DFT results

compound	space group	system	method	remark	result
SrAl4	I4/mmm	-	WC	doubtful	D(E) averaged from about 0.2 eV below to about 0.2 eV above EF 0.241 states/eV per atom
InAl2PAs2	P3m1	-1.5% uniaxial strain along [1-100]	GGA-PBEsol	-	⟨ε⊥⟩ 0.407 %